First-principles data

* interstitial H near the interface of amorphous Al2O3 on SnO(001), 5.3 Å into the SnO from interface 2, bonded to 1 O at charge +1, bonded to 2 Sn at charge -1, Fermi level at the VBM of SnO, against H2 molecules: r2SCAN+rVV10 (remark: one site in one model; not checked against measurements) E_form(q = +1) 1.05 eV, E_form(q = 0) 1.47 eV, E_form(q = -1) 1.59 eV
* O interstitial near the amorphous HfO2/amorphous In2O3 interface, a-HfO2, 2.5 Å from interface 1, bonding 2 Hf + 1 O (charge +2) / 3 Hf (charge -2), E_F = E_v of a-In2O3, vs. the O2 molecule: HISS (remark: one site in one model; its depth differs with its charge; not checked against measurements) E_form(q = +2) -2.35 eV
* Zr(MeCp)2(CH3) adsorbed on Si-terminated ZrSi2(021) (axes c < a < b): rev-vdW-DF2 (remark: this method missed its lab check) E_form (ref. Zr(s), CH4(g), H2(g)) 9.67 eV
* CH3CHI* on CH2CHCH2-precovered Rh(111), 3.0 CH2CHCH2 nm⁻², in-plane cell area 1.01 nm²: RPBE//rev-vdW-DF2 (remark: the same calculation in rev-vdW-DF2 missed its lab check on clean surfaces; the layer rearranges into a higher form than its reference, and a lower one may exist; an adsorbed state may be short-lived) formation energy relative to CH4(g), HI(g) and H2(g) 3.23 eV
* interstitial Cl in amorphous In-Ga-Zn oxide (In:Ga:Zn = 3:1:1), at a site where it rests at charge -1 as a chloride ion, with Cl bonded to In at 2.52 Å, In at 2.56 Å, In at 2.71 Å, Fermi level at the conduction band minimum, against ½Cl2: DFT-HSE06 (remark: a learned potential made the glass; not checked against measurements; one site in one model; includes a lasting rearrangement of the glass) E_form, charge state -1 -0.67 eV
* CH2CHCHC surface species on NiSi(010) with Ni and Si in the outermost layer (axis lengths b < a < c): optB88-vdW//rev-vdW-DF2 (remark: the same calculation in rev-vdW-DF2 missed its lab check) formation energy referenced to gas-phase CH4 and H2 3.43 eV
* N substituting for O near the a-SiO2/a-InGaZnO4 interface, 3.0 Å into the amorphous InGaZnO4 from interface 1, at a site bonded to 1 Ga + 1 In + 2 Zn, Fermi level at the VBM of amorphous InGaZnO4, against N2 molecules and O2 molecules: HISS (remark: one site in one model; not converged with the cell's size; not checked against measurements) E_form(q = 0) 5.01 eV
* N substituting for O near the a-Al2O3/a-InGaZnO4 interface, 2.6 Å into the amorphous Al2O3 from interface 2, at a site bonded to 2 Al, Fermi level at the VBM of amorphous InGaZnO4, against N2 molecules and O2 molecules: DFT-HSE06 (remark: one site in one model; includes a wider rearrangement of the stack; an unsure charge correction; its depth differs with its charge; not checked against measurements) E_form(q = +5) -2.50 eV
* Me-amd adsorbed on Ru(10-15) precovered with 17.7 Si per nm², 1.69 nm² cell, Me-amd: N,N'-dimethylacetamidinate: optB88-vdW//rev-vdW-DF2 (remark: the same calculation in rev-vdW-DF2 missed its lab check on clean surfaces; the surface itself rearranges; the layer rearranges into a lower form than its reference; the layer is metastable) formation energy relative to CH4(g), NH3(g) and H2(g) 2.48 eV
* Ir(PF3)4 adsorbed on Ir(111) precovered with 3.7 N per nm², 1.61 nm² cell: rev-vdW-DF2 (remark: this method missed its lab check on clean surfaces; an adsorbed state may be short-lived) ΔE_form (ref. Ir(s), HF(g), PH3(g), H2(g)) -8.39 eV
* N on O's site in amorphous In-Ga oxide (In:Ga = 1:5), at an O site originally bonded to Ga at 1.84 Å, Ga at 1.91 Å, Ga at 1.95 Å, Fermi level at the conduction band minimum, against ½N2 and ½O2: HISS (remark: a learned potential made the glass; not checked against measurements, and a related check on crystals missed; one site in one model) E_form, charge state +1 6.25 eV, E_form, charge state -1 3.06 eV
* oxygen vacancy (V_O) close to the interface between amorphous La2O3 and amorphous HfO2, distance to interface 1 = 5.4 Å, in a-HfO2, Hf coordination number 3, E_F − E_VBM(a-La2O3) = 0, μ from the O2 molecule: HISS (remark: one site in one model; not converged with the cell's size; not checked against measurements) E_form(q = +1) 2.26 eV
* gallium on the arsenic site near the Al2O3/GaAs(001) interface (As-terminated GaAs), 1.5 Å into the GaAs from interface 2, the lower As-terminated (001) face of GaAs against Al2O3, at a site bonded to 1 Al + 1 As + 2 Ga, Fermi level at the VBM of GaAs, against α-Ga and grey As: DFT-r2SCAN (remark: one site in one model; includes a wider rearrangement of the stack; not converged with the cell's size; not checked against measurements) E_form(q = +2) 1.00 eV, E_form(q = +1) 1.00 eV
* N* on Al-terminated Ni2Al3(10-11) (* = surface-bound atom): optB88-vdW//rev-vdW-DF2 (remark: the same calculation in rev-vdW-DF2 missed its lab check) formation energy referenced to gas-phase NH3 and H2 -1.42 eV
* O interstitial near the amorphous Al2O3/amorphous SiO2 interface, 2.0 Å into amorphous Al2O3 from interface 1, bonded to 3 Al at charge +2 and to 4 Al at charge -2, E_F at the VBM of amorphous Al2O3, O2 molecule reference: DFT-r2SCAN (remark: one site in one model; includes a wider rearrangement of the stack; not converged with the cell's size; not checked against measurements) E_form(q = -1) 1.32 eV
* Hf(CpH)Cl2 adsorbed on Hf/N-terminated HfN(100): rev-vdW-DF2 (remark: this method missed its lab check) ΔE_form (ref. Hf(s), CH4(g), HCl(g), H2(g)) -0.52 eV
* F on O's site in amorphous In-Zn oxide (In:Zn = 1:3), mean over sites, Fermi level at the conduction band minimum, against ½F2 and ½O2: HSE06 (relaxed in HSE06) (remark: a learned potential made the glass; not checked against measurements; some sites trap no further electrons) E_form, charge state +1 -1.19 eV
* C interstitial near the amorphous HfO2/amorphous InGaZn4O7 interface, 4.3 Å into the amorphous HfO2 from interface 1, bonded to 3 O at charge +4, bonded to 1 Hf + 2 O at charge +2, Fermi level at the VBM of amorphous InGaZn4O7, against graphite: DFT-HSE06 (remark: one site in one model; includes a wider rearrangement of the stack; not converged with the cell's size; not checked against measurements) E_form(q = +4) -9.36 eV, E_form(q = +3) -5.24 eV
* Ni(CO)3 on Si-terminated NiSi2(111) with 15.6 preadsorbed Si atoms per nm², in-plane cell area 1.15 nm²: r2SCAN+rVV10//rev-vdW-DF2 (remark: the same calculation in rev-vdW-DF2 missed its lab check on clean surfaces) ΔE_form (ref. Ni(s), CH4(g), H2O(g), H2(g)) 6.11 eV
* C adatom on Si-precovered (15.7 per nm²), Si-terminated TaSi2(10-12), in-plane cell area 1.53 nm²: optB88-vdW//rev-vdW-DF2 (remark: the same calculation in rev-vdW-DF2 missed its lab check on clean surfaces; the surface itself rearranges; the layer rearranges into a lower form than its reference; an adsorbed state may be short-lived; the layer has a lower arrangement that the search missed; the layer is metastable) formation energy referenced to gas-phase CH4 and H2 1.94 eV
* TaF adsorbed on Al-terminated Al3Ta(110) precovered with 9.3 C per nm², 1.4 nm² cell: RPBE//rev-vdW-DF2 (remark: the same calculation in rev-vdW-DF2 missed its lab check on clean surfaces; the surface itself rearranges; the layer rearranges into a lower form than its reference; an adsorbed state may be short-lived; the layer has a lower arrangement that the search missed; the search may have missed a lower arrangement of the layer; may include a further rebuilding of the surface) E_form (ref. Ta(s), HF(g), H2(g)) -2.44 eV, shift in adsorption energy vs. the clean surface (positive if weaker) -2.19 eV
* Al(Me-amd) adsorbed on Al/Ru-terminated RuAl(110), Me-amd: N,N'-dimethylacetamidinate: r2SCAN+rVV10//rev-vdW-DF2 (remark: the same calculation in rev-vdW-DF2 missed its lab check; the slab's lower magnetic state isn't used) ΔE_form (ref. Al(s), CH4(g), NH3(g), H2(g)) 2.12 eV
* oxygen vacancy (V_O) close to the interface between amorphous HfO2 and amorphous Al2O3, 1.9 Å into a-HfO2 from interface 1, 3 Hf neighbors, E_F = E_VBM(a-HfO2), O2 molecule reference: DFT-r2SCAN (remark: one site in one model; not checked against measurements) E_form(q = +1) 3.52 eV, E_form(q = 0) 6.76 eV, E_form(q = -1) 10.27 eV, E_form(q = -2) 14.01 eV
* SiH3/NbSi2(10-12) (Si termination, CH3O precoverage 7.8 nm⁻²), in-plane cell area 1.53 nm²: r2SCAN+rVV10//rev-vdW-DF2 (remark: the same calculation in rev-vdW-DF2 missed its lab check on clean surfaces; the surface itself rearranges; the layer rearranges into a higher form than its reference, and a lower one may exist) formation energy referenced to gas-phase SiH4 and H2 0.01 eV, shift in adsorption energy vs. the clean surface (positive if weaker) 0.98 eV
* interstitial H near the interface of HfO2 on Ge(001), 0.2 Å into the Ge from interface 1, the upper (001) face of Ge against HfO2, bonded to 1 O at charge +1, bonded to 1 O at charge -1, Fermi level at the VBM of Ge, against H2 molecules: DFT-r2SCAN (remark: one site in one model; the H stays a proton, with its electrons on the stack's own atoms; not checked against measurements) E_form(q = -1) 0.05 eV
* O_i close to the Si(111)–SiO2 boundary, 9.0 Å into the Si from interface 2, bonded to 2 Si at charge 0, Fermi level at the VBM of Si, against O2 molecules: HISS (remark: one site in one model; not checked against measurements) E_form(q = 0) -2.88 eV
* near-interfacial C_i defect in the Al2O3-on-4H-SiC(0001) structure, 4.0 Å into the amorphous Al2O3 from interface 2, the C face, (000-1), of 4H-SiC against Al2O3, bonded to 1 Al + 2 O at charge +2, bonded to 5 Al at charge -4, Fermi level at the VBM of 4H-SiC, against graphite: DFT-r2SCAN (remark: one site in one model; includes a wider rearrangement of the stack; the defect moves or rebonds away from this site; its depth differs with its charge; not checked against measurements) E_form(q = -4) 11.38 eV
* extra B atom at an interstitial site near the SiO2/Si3N4 interface, 1.1 Å into the amorphous Si3N4 from interface 2, bonded to 1 N + 2 O at charge +3, bonded to 1 N + 1 O + 1 Si at charge -1, Fermi level at the VBM of amorphous Si3N4, against α-rhombohedral B: DFT-HSE06 (remark: one site in one model; not checked against measurements) E_form(q = +1) 0.22 eV
* As vacancy near the interface of Al2O3 on As-terminated In0.5Ga0.5As(001), 3.8 Å into the In0.5Ga0.5As from interface 1, the upper As-terminated (001) face of In0.5Ga0.5As against Al2O3, at a site bonded to 2 Ga + 2 In, Fermi level at the VBM of In0.5Ga0.5As, against grey As: HISS (remark: one site in one model; not checked against measurements) E_form(q = +3) 2.54 eV, E_form(q = +2) 2.78 eV
* H_i near HfO2/In-terminated InAs(001), 1.8 Å into the InAs from interface 1, the upper cation-terminated (001) face of InAs against HfO2, bonded to 1 O at charge +1, bonded to 1 In at charge -1, Fermi level at the VBM of InAs, against H2 molecules: HISS (remark: one site in one model; not checked against measurements) E_form(q = 0) 1.50 eV, E_form(q = -1) 1.93 eV
* Cl_i in a-In-Ga-O (In:Ga = 3:1), at a site hosting a chloride anion at q = -1, Cl coordinated to two In (2.56 Å, 2.60 Å), E_F = E_C, ½Cl2 reference: HISS (remark: a learned potential made the glass; not checked against measurements; one site in one model) E_form, charge state -1 -0.59 eV
* SiH2CH3 adsorbed on Si-terminated PtSi(011) (axes b < a < c) precovered with 7.6 F per nm², in-plane cell area 1.58 nm²: rev-vdW-DF2 (remark: this method missed its lab check on clean surfaces; the surface itself rearranges; the layer rearranges into a lower form than its reference; may include a further rebuilding of the surface) formation energy relative to CH4(g), SiH4(g) and H2(g) -0.29 eV, shift in adsorption energy vs. the clean surface (positive if weaker) 0.49 eV